Computed values

chalcopyrite BeSiAs2 (I-42d); DFT-r2SCAN; ρ 4.09 g cm⁻³; ΔE vs. competing phases -116 meV per atom; energy of cohesion 3.84 eV/atom
cubic Li2TaAl intermetallic (F-43m); DFT-r2SCAN; ρ 5.85 g cm⁻³; ΔE vs. competing phases 529 meV per atom; energy of cohesion 3.32 eV/atom; DOS(EF) 0.37 per eV per atom
LiNd3CuHf(SO4)4(TeO3)4 (P1); r2SCAN+U; ρ 4.74 g cm⁻³; ΔE vs. competing phases 30 meV per atom
tetragonal HgBe4Te5 (mercury beryllium telluride) (I-4); DFT-r2SCAN; ρ 5.87 g cm⁻³; ΔE vs. competing phases 23 meV per atom; energy of cohesion 3.09 eV/atom
rhombohedral MnAuS2 (manganese gold sulfide) (R-3m); DFT-r2SCAN; ρ 6.53 g cm⁻³; ΔE vs. competing phases 12 meV per atom; energy of cohesion 3.75 eV/atom; DOS(EF) 0.34 per eV per atom
Pd6Ge2Bi (P-62m); r2SCAN+rVV10; ρ 11.37 g cm⁻³; ΔE vs. competing phases 84 meV per atom; energy of cohesion 4.52 eV/atom; DOS(EF) 0.20 per eV per atom
rhombohedral Cu15O8 (copper oxide) (R-3m); r2SCAN+U+rVV10; ρ 6.05 g cm⁻³; ΔE vs. competing phases 51 meV per atom; DOS(EF) 0.39 per eV per atom
orthorhombic TaWB2 (tantalum tungsten boride) (Pmc21); DFT-r2SCAN; ρ 14.90 g cm⁻³; ΔE vs. competing phases 8 meV per atom; energy of cohesion 7.68 eV/atom; DOS(EF) 0.36 per eV per atom
rhombohedral NbNi intermetallic (R-3m); DFT-r2SCAN; ρ 8.98 g cm⁻³; ΔE vs. competing phases 11 meV per atom; energy of cohesion 5.75 eV/atom; DOS(EF) 0.88 per eV per atom
rhombohedral HfTlB (hafnium thallium boride) (R-3m); DFT-r2SCAN; ρ 13.13 g cm⁻³; energy of cohesion 5.34 eV/atom; DOS(EF) 0.389 per eV per atom
CsGaSb4Si2Se12 (I-42d); r2SCAN+rVV10; ρ 4.19 g cm⁻³; ΔE vs. competing phases 58 meV per atom; energy of cohesion 3.32 eV/atom
cubic barium aluminum tantalate (Ba2AlTaO6) (Fm-3m); DFT-r2SCAN; ρ 7.58 g cm⁻³; ΔE vs. competing phases 0 meV per atom; energy of cohesion 6.55 eV/atom